Computed values

With PBE, we obtain for the tin oxide SnO₂ (space group P4₂/nmc) a wavenumber of the lowest-lying optical phonon at the Brillouin zone centre (negative if imaginary) of 94.09 1/cm.

Calculations on rock-salt ZrN (+0.75% uniaxial deformation along [001]) with PET-OMAD-S (machine-learned potential) yield a wavenumber of the lowest-lying optical phonon at the Brillouin zone centre (negative if imaginary) of 480.6 1/cm.

With MACE-MPA-0 (machine-learned potential), we obtain for the tantalum niobium carbide TaNb₃C₄ (space group Pmmm) a wavenumber of the lowest-lying optical phonon at the Brillouin zone centre (negative if imaginary) of 104.7 1/cm.

Calculations on Ge₂ScSbTe₅ (space group Cm) with MACE-MPA-0 (machine-learned potential) yield a wavenumber of the lowest-lying optical phonon at the Brillouin zone centre (negative if imaginary) of -55.61 1/cm.

With PBEsol, we obtain for Nb2CN (space group P-3m1) (+2% biaxial strain in the (0001) plane, other dimensions held) a wavenumber of the lowest-lying optical phonon at the Brillouin zone centre (negative if imaginary) of 158.0 1/cm.

When unstrained LiF (Fm-3m) is measured, the electronic permittivity is 1.92 (square of refractive index) and the refractive index is 1.445 (single crystal, at 193.5 nm). Calculations on B1 LiF ((001) biaxial strain, ε = -0.5%) with RPBE+D3 yield a wavenumber of the lowest-lying optical phonon at the Brillouin zone centre (negative if imaginary) of 235.5 1/cm, a relative permittivity ε_r (electronic contribution, averaged over directions) of 1.995, a mean long-wavelength refractive index of 1.413 and an optical birefringence (extraordinary minus ordinary) of 0.004.

Calculations on the titanium vanadium oxide Ti₃VO₈ (space group C2/m) with MACE-MPA-0 (machine-learned potential) yield a wavenumber of the lowest-lying optical phonon at the Brillouin zone centre (negative if imaginary) of -75.59 1/cm.

With GFN1-xTB (tight binding), we obtain for rock-salt TiN (space group Fm3̄m) ((110) biaxial strain, ε = -1.5%) a wavenumber of the lowest-lying optical phonon at the Brillouin zone centre (negative if imaginary) of 283.5 1/cm.